Calculated properties

At the harmonic transition-state theory on optB88-vdW//rev-vdW-DF2 level, the reaction Al(C2H5)Br2* → AlBr2* + C2H5* on Al/Sc-terminated Al3Sc(111) (remark: the same calculation in rev-vdW-DF2 missed its lab check on barriers) shows a log10 of the forward rate constant in s⁻¹ at 200 °C of 1.1, a log10 of the forward rate constant in s⁻¹ at 300 °C of 3.0, a log10 of the forward rate constant in s⁻¹ at 400 °C of 4.3, a log10(k<sub>rev</sub>/s⁻¹) at 300 °C, per site at unit coverages of 7.2 and a log10 of the reactive sticking coefficient at 300 °C of 0.0.

According to DFT-r2SCAN, O interstitial near the o-HfO<sub>2</sub>(100)/a-SiO<sub>2</sub> interface (6.2 Å into the amorphous SiO2 from interface 2, bonded to 2 Si at charge 0, bonded to 2 Si at charge -2, Fermi level at the VBM of orthorhombic HfO2, against O2 molecules) (remark: one site in one model; the defect moves or rebonds away from this site; its depth differs with its charge; not checked against measurements) has a ΔH<sub>f</sub> (q = -1) of 3.99 eV.

According to ωB97M-V//ωB97X-D3(BJ), the gas-phase complex formed between Al(CH<sub>3</sub>)<sub>3</sub> and B(OH)(OSiH<sub>3</sub>)<sub>2</sub> before they react to yield Al(OB(OSiH<sub>3</sub>)<sub>2</sub>)(CH<sub>3</sub>)<sub>2</sub> and CH<sub>4</sub> (singlet; second reactant: a molecular model of boron's hydroxyl; surface modeled: silica) (remark: not checked against measurements) has a H<sub>rel</sub> (298 K, separated reactants as zero) of -64.7 kJ/mol.

At the PBEsol ΔSCF on r²SCAN+rVV10 geometries level, a surface N atom (bonded to 2 H and Si, and to In of the adsorbate; donating an H bond to N; 0.1 Å below the adsorbate-free surface's top heavy atom) beside intact adsorbed InMe3 on Si(100)-(2×1) slab with one NH<sub>2</sub> at the same end of every dimer in a row and one H at the opposite end (adsorbed at a surface density of 0.85 × 10¹⁴ per cm²) (remark: its lab check passed, but had no case like this) shows a N 1s binding energy (referenced to the vacuum level of the adsorbate-free surface, calibrated to one measured line) of 402.77 eV.

According to B3LYP-D4/C-PCM with 12 explicit outer waters, aqueous [Hf(C2H3O2)(OH)4(H2O)]⁻ (octahedral, singlet, ligand bound by 1 carboxyl O; ligand, in any protonation state: acetate) has an average distance from hafnium to the coordinated carboxyl oxygen of 2.200 Å, a mean hafnium–oxygen distance for coordinated OH⁻ of 2.063 Å, an average hafnium–water bond length of 2.322 Å, a number of hydrogen bonds donated to outer-sphere water molecules of 4 and a n<sub>HB</sub> accepted from outer-shell waters of 8.

At the r²SCAN-D4//ωB97X-D3(BJ) level, the gas-phase ion-pair formation e⁻ + WOCl4(SMe2) → WOCl3(SMe2)⁺ + Cl⁻ + e⁻ (remark: not checked against measurements) shows a thermochemical threshold at 0 K of 6.42 eV.

At the PBEsol + defect scattering theory level, off-center Cl_Mo in rhombohedral Al<sub>5</sub>Mo (R-3c) (remark: not checked against measurements) shows a Tr(Δρ<sub>0</sub>)/(3c) (c → 0) of 66.4 μΩ cm per at.%.

According to r²SCAN+rVV10, atomic Cl adsorbed on hydroxylated wurtzite ZnO(0001), with 5.6 bridging OH per nm² (adsorbate surface density 0.92 × 10¹⁸ m⁻²) (remark: the program warned about an electronic state; a self-trapped state could be lower; the gap nearly closes, so it's sensitive to the cell and method; the slab has an unscreened polarization field; a bond of the surface opens) has a shortest bond length between an Cl atom of the adsorbate and an Zn atom of the surface of 2.26 Å.

At the HSE06 on r²SCAN geometries level, an O atom (bonded to 2 In, 1 Ga and 1 Zn; 3.66 Å from the defect) at an O vacancy (charge +2; the missing O was bonded to 2 In and 1 Ga; nearest metals In at 2.4 Å, Ga at 2.5 Å, In at 2.6 Å, Ga at 3.2 Å and In at 3.4 Å) in low-density non-crystalline InGaZnO<sub>4</sub> (mass density 5.24 g/cm³) (remark: such values missed their lab check; a learned potential made the glass) shows a ¹⁷O quadrupole coupling C_Q (eQV_zz/h) of -4.49 MHz.

At the PBE0-D3(BJ) level, gaseous [W(NMe2)5]2 (remark: a ground state's spin is unsure) shows an energy of the triplet above the singlet of 0.0 kJ/mol.

According to HSE06 on r²SCAN geometries, an O atom (bonded to 1 In, 1 Ga and 1 Zn at 1.89 to 2.08 Å) in amorphous 4:2:3 indium-gallium-zinc oxide (non-defective cell, melt-quench realization 1) (remark: such values missed their lab check; a learned potential made the glass) has a ¹⁷O quadrupole coupling C_Q (eQV_zz/h) of -2.30 MHz.

According to rev-vdW-DF2, CuI on Al-terminated θ-CuAl<sub>2</sub>(001) (remark: this method missed its lab check on binding energies) has a harmonic free energy of adsorption at 10 Pa and 200 °C of -1.98 eV, a harmonic free energy of adsorption at 10 Pa and 300 °C of -1.73 eV and a harmonic free energy of adsorption at 10 Pa and 400 °C of -1.49 eV.

According to B2GP-PLYP-D3(BJ)//ωB97X-D3(BJ), gaseous HfF (name: hafnium monofluoride) (remark: not checked against measurements; includes a large, rough spin-orbit shift; more diffuse functions might bind the anion more; the ion is at best metastable) has a first VDE of the corresponding monoanion of 0.10 eV.

According to a mean-field microkinetic model on optB88-vdW//rev-vdW-DF2 (worse than guessing on published processes), the thermal ALD cycle Ni(PF<sub>3</sub>)<sub>4</sub> → purge → SiH<sub>2</sub>I<sub>2</sub> → purge for NiSi<sub>2</sub> on the Si-terminated (111) surface of NiSi<sub>2</sub> (doses: 10 Pa for 2 s then 100 Pa for 10 s, with 5 s purges) (remark: this model missed its lab check; no growth of NiSi2; that may be false, as this functional puts deposition too far uphill) has a net GPC (Ni, 200 °C) of 0.00 atoms/nm², a net GPC (Si, 200 °C) of 0.00 atoms/nm², a net GPC (Ni, 300 °C) of 0.00 atoms/nm², a net GPC (Si, 300 °C) of 0.00 atoms/nm², a net GPC (Ni, 400 °C) of 0.00 atoms/nm² and a net GPC (Si, 400 °C) of 0.00 atoms/nm².

At the PBEsol at r²SCAN's lattice level, F incorporated on the O sublattice in quartz (silicon dioxide) (P3<sub>2</sub>21) (charge +1, C1 symmetry, atom: the defect's F, with 2 Si as neighbours) shows a highest single-atom vibrational wavenumber with all other atoms frozen of 522 1/cm.

At the ωB97M-V/SMD//B3LYP-D4 level, the aqueous cleavage of the Sb-O bond of Sb(OH)2-OSb(OH)2 (a cluster model of the native oxide of a III-V compound of Sb) by F⁻ (3 further explicit waters, etchant at 1 mol/L, associative path) (remark: this method missed its lab check) shows a ΔG of the reactant complex vs. separated reactants (25 °C) of 30.1 kJ/mol, a G<sub>rel</sub> of the 1st TS (forming Sb–F bond, 25 °C, zero at separated reactants) of 31.1 kJ/mol, a Gibbs free energy of the first intermediate (adduct) relative to the separated reactants at 25 °C of 19.6 kJ/mol, a Gibbs free energy of TS2 (2 H transfers) relative to the separated reactants at 25 °C of 66.0 kJ/mol, a second-intermediate free energy referenced to the free reactants (adduct, 25 °C) of 57.9 kJ/mol and a Gibbs free energy change at 25 °C from the isolated reactants to the third transition state (transfer of hydrogen) of 62.0 kJ/mol.

At the r²SCAN+rVV10 level, a single Cu adatom on one layer of pseudomorphic Au on W(110) (remark: the added element's arrangement is assumed) shows a place-exchange energy with a surface atom of -0.525 eV.

At the ωB97M-V/SMD//B3LYP-D4 with 12 explicit outer waters and a learned potential's vibrations level, the aqueous conversion of [Cu(C4H4O6)(H2O)2]⁻ (seesaw, singlet, ligand bound by 2 alcohol OH, protonated at coordinated alcohol O ×2) to [Cu(C4H4O6)(H2O)2]⁻ (trigonal planar, singlet, ligand bound by 1 carboxyl O, protonated at alcohol O ×2) (ligand, in any protonation state: L-tartrate) (remark: not checked against measurements; unsure by about 10 kJ/mol) shows a ΔG° at 25 °C of 3.0 kJ/mol.

According to r²SCAN+rVV10, tetragonal (P42/nmc) Hf0.5Zr0.5O2 with Ce on 6.25% of the cation sites (stress-free, one quasi-random Hf15Zr15Ce2O64 cell) has a shortest pseudocubic lattice parameter of 5.085 Å, an intermediate-length cell edge in the pseudocubic setting of 5.090 Å and a maximum pseudocubic lattice parameter of 5.205 Å.

According to r²SCAN+rVV10, polar o-ZrO<sub>2</sub> with 18.8% of the cations replaced by Gd and 4.69% of the O sites left vacant as compensation (fully relaxed, single Zr<sub>26</sub>Gd<sub>6</sub>O<sub>61</sub> SQS) (remark: the polar phase is strongly distorted; a more distorted form of the stress-free polar phase is lower) has a mass per unit volume of 6.368 g/cm3 and an effective polar phonon frequency of 264 1/cm.

At the r²SCAN+rVV10//rev-vdW-DF2 level, the reaction 1/2 [CoCl2]2(g) + 2 AlI3(g) → Co(s) + 2 AlClI2(g) + I2(g) (remark: this method missed its lab check, putting depositions too far uphill) shows a ΔE<sub>rxn</sub> (electronic) of -0.27 eV, a ΔG<sub>rxn</sub> (200 °C, each gas at 1 bar) of -0.48 eV, a ΔG<sub>rxn</sub> (300 °C, each gas at 1 bar) of -0.52 eV and a ΔG<sub>rxn</sub> (400 °C, each gas at 1 bar) of -0.56 eV.

According to ωB97M-V//ωB97X-D3(BJ), the gas-phase dissociative electron attachment e⁻ + i-C3F7OCH3 → CH3OCFCF3 + CF3⁻ (parent molecule: heptafluoroisopropyl methyl ether) (remark: not checked against measurements) has a thermochemical threshold at 0 K of 1.99 eV.

According to CCSD(T)//PBE0-D3(BJ), the gas-phase reaction Se(tBu)2 → SeH(tBu) + Me2C=CH2 (remark: not checked against measurements) has a reaction enthalpy ΔH<sub>r</sub> at T = 298 K of 70.6 kJ/mol.

At the RPBE//r²SCAN+rVV10 level, the reaction Hf(NEtMe)4 → C12H31HfN4* + H* (by C-H scission, on the surface's metal atoms; Hf(NEtMe)4 = tetrakis(ethylmethylamido)hafnium) on bare TiN(100) (1.16 nm² cell) (remark: not checked against measurements) shows a reaction energy with the products still adsorbed, referenced to the separated reactants of 2.22 eV.